1. Ti4NbN5 (No. 12), neutral nitrogen vacancy (next to 2 Nb and 4 Ti), 30-atom host supercell: PBE mean outward shift of the defect site's first shell of neighbours 0.056 Å, largest shift of a host atom 0.078 Å
2. Sn2Si3C5 (Cm), neutral Sn vacancy (site 1 of 2), 30-atom cell: PBE mean outward shift of the defect site's first shell of neighbours 0.076 Å, largest shift of a host atom 0.188 Å
3. TiIrO4 (No. 65), neutral titanium vacancy, 24-atom host supercell: PBEsol mean outward shift of the defect site's first shell of neighbours 0.153 Å, largest shift of a host atom 0.197 Å
4. cubic strontium titanium oxide (No. 221), neutral titanium vacancy, 40-atom host supercell: PBE mean outward shift of the defect site's first shell of neighbours 0.093 Å, largest shift of a host atom 0.125 Å
5. beta′-ZnAg, neutral silver vacancy, 32-atom host supercell: PBE mean outward shift of the defect site's first shell of neighbours -0.164 Å, largest shift of a host atom 0.164 Å
6. YTeF (No. 166), neutral fluorine vacancy, 24-atom host supercell: PBEsol mean outward shift of the defect site's first shell of neighbours -0.271 Å, largest shift of a host atom 0.648 Å
7. Al6C3N2 (No. 166), neutral carbon-on-aluminum antisite (next to 1 C and 3 N), 33-atom host supercell: PBE mean outward shift of the defect site's first shell of neighbours 0.028 Å, largest shift of a host atom 0.486 Å
8. B2 YRh, neutral yttrium vacancy, 32-atom host supercell: r2SCAN mean outward shift of the defect site's first shell of neighbours 0.090 Å, largest shift of a host atom 0.191 Å
9. Cu3Se2 (No. 8), neutral copper vacancy (7-fold site), 30-atom host supercell: PBEsol mean outward shift of the defect site's first shell of neighbours -0.062 Å, largest shift of a host atom 0.103 Å
10. L12 Au3Cu, neutral gold vacancy, 32-atom host supercell: r2SCAN mean outward shift of the defect site's first shell of neighbours -0.061 Å, largest shift of a host atom 0.096 Å
11. TaWS4 (Cm), neutral S vacancy (site 1 of 4), 36-atom cell: PBE+D3(BJ) mean outward shift of the defect site's first shell of neighbours 0.056 Å, largest shift of a host atom 0.075 Å
12. GeSi9 (No. 119), neutral germanium vacancy, 50-atom host supercell: PBEsol mean outward shift of the defect site's first shell of neighbours -0.405 Å, largest shift of a host atom 0.494 Å
13. Ge5Si2C5 (Pm), neutral C-on-Si antisite (3-fold site), 24-atom cell: PBEsol mean outward shift of the defect site's first shell of neighbours -0.050 Å, largest shift of a host atom 0.331 Å
14. HfSiC2 (P3m1), neutral C-on-Si antisite (site 2 of 3), 36-atom cell: PBE mean outward shift of the defect site's first shell of neighbours -0.223 Å, largest shift of a host atom 0.290 Å
15. SiGe (Pmc21), neutral Ge-on-Si antisite (next to 3 Ge and 1 Si), 24-atom cell: PBE mean outward shift of the defect site's first shell of neighbours 0.045 Å, largest shift of a host atom 0.051 Å
16. SnGeSe4 (No. 82), neutral tin vacancy, +0.8% biaxial strain in the (001) plane, 30-atom supercell: PBEsol mean outward shift of the defect site's first shell of neighbours -0.540 Å, largest shift of a host atom 1.623 Å